{"formula": "an O vacancy holding one H in amorphous In-Sn-Zn oxide (In:Sn:Zn = 1:1:1)", "case": "mean over sites", "xc": "HISS", "remark": "a learned potential made the glass; not checked against measurements; leaves out levels buried in the valence band, so may be too shallow; some of its traps are shallow in r2SCAN, and may ionise in a larger cell", "filled Kohn-Sham defect level relative to the conduction band minimum (charge -1) [eV]": -1.16}
{"formula": "diamond cubic Si", "case": "nearest-neighbor N_Si–S_Si pair, charge 0, spin 1/2, about C3v symmetry, nucleus: Si with 4 Si at 2.36 to 2.37 Å, 5.92 Å from the atom with the most spin, mean of 6 alike", "xc": "PBEsol on HSE06 geometries", "remark": "the cell is far too small for this state; sensitive to the k-mesh; the isotropic part lacks core polarization", "isotropic ²⁹Si hyperfine coupling a [MHz]": -15.1, "axial ²⁹Si hyperfine coupling b (A∥ = a + 2b) [MHz]": -0.34}
{"formula": "gas-phase reaction of NbBr₅ with (CH₃)₃CNH₂ to form Nb((CH₃)₃CNH)Br₄ by proton transfer and HBr elimination", "xc": "ωB97M-V//ωB97X-D3(BJ)", "Eckart tunneling factor at the highest transition state (100 °C)": 1.2, "Eckart tunneling factor at the highest transition state (200 °C)": 1.1, "Eckart tunneling factor at the highest transition state (300 °C)": 1.1, "Eckart tunneling factor at the highest transition state (400 °C)": 1.1}
{"formula": "rutile (TiO₂)", "case": "Ir_Ti defect, net magnetization 1 μB (q = 0), 0 μB (q = -1)", "xc": "DD-r²SCAN + one-dimensional multiphonon theory with HSE06 coupling", "remark": "depends on the cell's size; the host also self-traps holes; other routes probably dominate; such values missed their lab check badly, and real capture can be far faster", "direct multiphonon capture cross-section at 300 K (hole capture at charge -1) [cm²]": 1.1e-20}
{"formula": "indium zinc oxide (amorphous, 1 In per 5 Zn)", "case": "O atom (neighbours Zn at 2.11 Å (which has 5 O), In at 2.15 Å (5 O), In at 2.19 Å (6 O), In at 2.25 Å (6 O)), quenched configuration 1, free of defects, after an energy-lowering rearrangement, broadening width 1 eV, measured ZnO peak used as the energy calibration standard", "xc": "r²SCAN with a full core hole", "remark": "such values missed their lab check; a learned potential made the glass", "onset of the O K-edge absorption (where the cross-section reaches 0.25 Mb) [eV]": 531.44, "centroid of the O K-edge absorption (over 528 to 548 eV) [eV]": 538.14, "peak energy of the O K-edge absorption (1st of 3 peaks) [eV]": 533.4, "peak energy of the O K-edge absorption (2nd of 3 peaks) [eV]": 537.7, "peak energy of the O K-edge absorption (3rd of 3 peaks) [eV]": 541.3}
{"formula": "amorphous mixed oxide of indium, gallium and zinc in the atomic proportions 1:4:1", "case": "Ga atom (with a share of the trapped electrons; neighbours O at 1.91, 1.95 and 1.95 Å; nearest metal Ga at 2.48 Å; 4.45 Å from the defect) at an O vacancy holding one H (charge -1; as H on metal; the missing O was bonded to 1 In and 3 Ga; nearest metals Ga at 1.8 Å, Ga at 2.0 Å, In at 2.5 Å, Ga at 2.5 Å and Ga at 3.1 Å)", "xc": "DFT (r2SCAN)", "remark": "such values missed their lab check; a learned potential made the glass; metals trap two of the electrons, and in HSE06 such forms are almost never as stable as charge +1", "quadrupole coupling C_Q of ⁷¹Ga [MHz]": -25.9, "field-gradient asymmetry η": 0.52}
{"formula": "hydroxyl-covered α-Al₂O₃(0001) bearing 5.1 bridging and 5.1 terminal OH per nm²", "case": "N atom (in C9H17N2Zr; bonded to 2 C and Zr; one of 2 alike) of the adsorbed product of the step O-H* + ZrCp(NMe2)3 → O-Zr(C5H5)(NMe2)2* + HNMe2, coverage 0.73 × 10¹⁴ cm⁻²", "xc": "PBEsol ΔSCF on r²SCAN+rVV10 geometries", "remark": "its lab check passed, but had no case like this; the product may have lower forms", "core-level N 1s binding energy (from the vacuum level of the adsorbate-free surface, calibrated to one measured line) [eV]": 404.01}
{"formula": "SiO₂ on Si₀.₇₅Ge₀.₂₅(001) with the in-plane lattice parameter of the Si₀.₇₅Ge₀.₂₅ fixed to that of Si", "case": "Si dangling bond (backed by two Si and one Ge, a model of the Pb1 centre) with added Cl near the interface, located in Si₀.₇₅Ge₀.₂₅, interface 1 at a distance of 1.0 Å", "xc": "hybrid DFT (HSE06)", "remark": "one site in one model; the site was built around H, so may be tight; a lower structure may be missing; its depth differs with its charge; not checked against measurements", "passivation reaction energy (negative if exothermic) exchanging atoms with Cl2 molecules (Fermi level at mid-gap of Si0.75Ge0.25) [eV]": -1.75, "passivation reaction energy (negative if exothermic) from HCl, releasing 1/2 H2 (Fermi level at mid-gap of Si0.75Ge0.25) [eV]": -0.77}
{"formula": "amorphous In-Zn oxide (In:Zn = 1:2)", "case": "O atom (neighbours Zn at 1.92 Å (which has 4 O), Zn at 1.94 Å (3 O), Zn at 2.05 Å (4 O), In at 2.14 Å (6 O); 2.52 Å from the defect) at an O vacancy (charge 0; the missing O was bonded to 2 In and 2 Zn; nearest metals Zn at 1.7 Å, In at 1.8 Å, In at 2.1 Å, Zn at 2.9 Å and Zn at 3.5 Å), 1 eV broadening, energy scale calibrated to ZnO's measured peak", "xc": "r²SCAN with half a core hole", "remark": "not checked against measurements; a learned potential made the glass; it may ionize in a larger cell", "peak cross-section of the O K-edge absorption (1st of 4 peaks) [Mb]": 0.93, "peak cross-section of the O K-edge absorption (2nd of 4 peaks) [Mb]": 1.01, "peak cross-section of the O K-edge absorption (3rd of 4 peaks) [Mb]": 1.14, "peak cross-section of the O K-edge absorption (4th of 4 peaks) [Mb]": 0.54}
{"formula": "H-decorated V_N near the interface between SiO₂ and GaN(1-100)", "case": "located in GaN, interface 1 at a distance of 0.5 Å", "xc": "DFT (r2SCAN)", "remark": "one site in one model; shallow levels aren't counted; the passivant doesn't stay bonded at the defect; includes a wider rearrangement of the stack; its depth differs with its charge", "stable charge with the Fermi level at the VBM of GaN [e]": 4, "stable charge with the Fermi level at the CBM of GaN [e]": 0.00}
{"formula": "amorphous mixed oxide of indium, gallium and zinc in the atomic proportions 2:1:1", "case": "In atom (neighbours O at 2.04, 2.09, 2.30 and 2.37 Å; H at 1.73 Å; nearest metal In at 3.34 Å; 1.73 Å from the defect) at an O vacancy holding two H (charge 0; as two H on metals; the missing O was bonded to 3 In; nearest metals In at 1.9 Å, In at 2.1 Å, In at 2.3 Å, In at 3.1 Å and Ga at 3.4 Å)", "xc": "DFT (r2SCAN)", "remark": "not checked against measurements; a learned potential made the glass; with the core hole its sign may differ", "initial-state In 1s binding-energy shift (relative to its element's mean in the defect-free film) [eV]": 0.33, "initial-state In 1s binding-energy shift (relative to the same atom without the defect) [eV]": 0.00}
{"formula": "ligand redistribution Co(CH₂CHCH₂)(CO)₃(g) + BCl₃(g) → CoCl(CO)₃(g) + BCl₂CH₂CHCH₂(g)", "xc": "ωB97M-V on a saddle from the learned potential OrbMol-v2", "remark": "not checked against measurements; DFT didn't confirm this saddle", "transition-state electronic energy relative to the separated reactants (triplet path) [kJ/mol]": 82.7}
{"formula": "fluorinated monoclinic HfO₂(-111) surface (18.3 F/nm²)", "case": "surface Hf atom (bonded to 4 F and 4 O; 2.2 Å below the adsorbate-free surface's top heavy atom) beside intact adsorbed CF3COOH, coverage 0.76 × 10¹⁴ cm⁻²", "xc": "r²SCAN+rVV10", "remark": "the surface is metastable, as it has a lower form; a bond of the surface opens", "shortest bond length Hf-F [Å]": 1.89, "longest bond length Hf-F [Å]": 2.24, "shortest bond length Hf-O [Å]": 2.09, "longest bond length Hf-O [Å]": 2.44}
{"formula": "Rh(hfac)(CO)₂* → Rh(hfac)(CO)* + CO* on Rh(211) + 5.6 O/nm²", "case": "1.78 nm² cell, hfac: hexafluoroacetylacetonate", "xc": "harmonic transition-state theory on RPBE//rev-vdW-DF2", "remark": "may be too fast, as any rise to the separated fragments isn't counted; the reactant is unbound in this method, so this means little", "log10 of the forward rate constant in s⁻¹ (200 °C)": 11.0, "log10 of the forward rate constant in s⁻¹ (300 °C)": 11.3, "log10 of the forward rate constant in s⁻¹ (400 °C)": 11.6}
{"formula": "bare (0001)-oriented slab of hexagonal La₂O₃", "case": "Si atom (in ClH2Si; bonded to 2 H and Cl, and to O of the surface) of reacted SiH2Cl2 (split into ClH2Si (on La and O) and Cl (on La)), coverage 0.83 × 10¹⁴ cm⁻²", "xc": "r²SCAN ΔSCF on r²SCAN+rVV10 geometries", "remark": "not checked against measurements; other products may be lower", "initial-state part of the Si 2p3/2 shift (relative to Si bonded to 2 H and 2 Cl in gaseous SiH2Cl2) [eV]": -1.21}
{"formula": "CuInP₂S₆-type monolayer of CuSbP₂Se₆", "case": "relaxed from a polar start, dipole pointing up", "xc": "HSE06 on r²SCAN+rVV10 geometries", "remark": "not checked against measurements; another form is lower than the polar one", "out-of-plane 2D polarization (positive upward) [pC/m]": 2.28, "electrostatic potential step (vacuum above minus below) [V]": 0.258}
{"formula": "zinc blende InP", "sg": "F-43m", "case": "nearest-neighbor Si_In–Hᵢ pair, charge +1, spin 1/2, about C3v symmetry, nucleus: Si with 1 H at 1.75 Å and 3 P at 2.27 Å, part of the defect, 3.33 Å from the atom with the most spin", "xc": "PBEsol on HSE06 geometries", "remark": "this charge is never the stable one; the isotropic part lacks core polarization", "isotropic ²⁹Si hyperfine coupling a [MHz]": -336, "axial ²⁹Si hyperfine coupling b (A∥ = a + 2b) [MHz]": -38.0}
{"formula": "ligand redistribution NbH₃Cl₂(g) + AlH₃(g) → NbH₄Cl(g) + AlH₂Cl(g)", "xc": "r²SCAN-D4//ωB97X-D3(BJ)", "remark": "not checked against measurements", "reaction enthalpy at 298 K [kJ/mol]": 51.0}
{"formula": "Al₂O₃/In₀.₅Ga₀.₅As(001) stack (As-terminated substrate)", "case": "Ga atom (bonded to 3 As at 2.41 to 2.45 Å; 3.5 Å from the defect's centre; 2.9 Å into the In0.5Ga0.5As from the interface) at an As dangling bond (backed by one As, one Ga and one In) with O in place of the As (charge 0; 1.5 Å into the In0.5Ga0.5As from the interface) in a stack", "xc": "HSE06 ΔSCF", "remark": "atoms' shifts narrowly missed their lab check; one small model of the interface; the alloy is an ordered stand-in", "core-level Ga 2p binding-energy shift (relative to the same atom without the defect) [eV]": 0.31}
{"formula": "GaF₃ in its bulk form", "sg": "R-3c", "case": "etch reaction GaF3(s) + 2 THF(g) → GaF3(THF)2(g)", "xc": "HSE06-D3(BJ)//r²SCAN+rVV10", "remark": "only r2SCAN+rVV10 has a lab check's verdict", "overall reaction energy per atom removed [eV]": 0.46}
{"formula": "NH₂OH + Si₂H₆ → SiH₂(ONH₂)(SiH₃) + H₂ (in water)", "case": "non-ionized species at 1 mol·L⁻¹ in pure water, solvent not modeled explicitly", "xc": "LC-ωPBE-D3(BJ)/SMD//B3LYP-D4", "remark": "checked against only a few measurements", "Gibbs energy of reaction at 25 °C [kJ/mol]": -34.0}
{"formula": "Ta2AlC", "sg": "P63/mmc", "case": "Na migration by the vacancy mechanism, on Al's site, paired with a vacancy of Al", "xc": "optB86b-vdW on r²SCAN geometries", "remark": "not checked against measurements; activation energies built on it missed their lab check", "migration barrier (within the (001) plane) [eV]": 0.83, "top of the highest hop in which the guest moves (above the lowest guest-vacancy pair) [eV]": 0.72}
{"formula": "baddeleyite (ZrO₂)", "case": "nearest-neighbor Ta_Zr–Hᵢ pair, charge 0, atom: O with 1 Ta at 1.96 Å and 2 Zr at 2.11 to 2.22 Å, 2.0 Å from the defect", "xc": "DFT (r2SCAN)", "Bader charge of O (ground state) [e]": -1.26, "change in the Bader charge of O (from the perfect crystal) [e]": 0.04}
{"formula": "scission of the Si-N bond of Si(OH)₃-NHSiH₃ (a Si3N4 model cluster) by HF₂⁻ in aqueous solution", "case": "extra explicit waters: 2, etchant: 1 M, mechanism: associative", "xc": "r²SCAN-D4/SMD//B3LYP-D4", "remark": "this method missed its lab check", "Gibbs energy of the reactant complex relative to the separated reactants (25 °C) [kJ/mol]": -0.9, "Gibbs energy of the first transition state relative to the separated reactants (Si-F forms, 25 °C) [kJ/mol]": 43.1, "Gibbs energy of the first intermediate relative to the separated reactants (adduct, 25 °C) [kJ/mol]": 19.8, "Gibbs energy of the second transition state relative to the separated reactants (2 H transfers, 25 °C) [kJ/mol]": 40.0, "Gibbs energy of the second intermediate relative to the separated reactants (adduct, 25 °C) [kJ/mol]": 1.2, "Gibbs energy of the third transition state relative to the separated reactants (Si-N breaks, 25 °C) [kJ/mol]": 3.6}